AsPO2F6 [P-1] by SevenNet-l3i5+D3(BJ) (machine-learned potential) -> lowest optical phonon at the zone centre (negative if imaginary) 33.24 cm⁻¹
Ag₄Al₄S₅O₃ [P1] by MACE-MPA-0 (machine-learned potential) -> bulk modulus 49 GPa
ordered In₀.₇₅Ga₀.₂₅P [P3m1] by GGA-PBEsol (remark: without LO-TO splitting) -> highest zone-center phonon 356 cm⁻¹
K2Li4LaAcAs4 [C2/m] by HSE -> theoretical band gap 1.50 eV
Hf₃S₄Te₂ [C2/m], under biaxial strain of -2% in the (100) plane by mBEEF -> theoretical band gap 0.00 eV
intermetallic MnOsAl [P4/nmm], [100] axis strained by +2%, remaining dimensions unchanged by PET-OMat-S (machine-learned potential) -> lowest optical phonon at the zone centre (negative if imaginary) 106.8 cm⁻¹
lead diselenide [I4/mcm], [100] axis strained by +1.5%, remaining dimensions unchanged by LAK -> theoretical band gap 0.45 eV
barium zinc oxide [P3₁21], uniaxially strained by -3% along [11̄00] by r²SCAN -> theoretical band gap 2.80 eV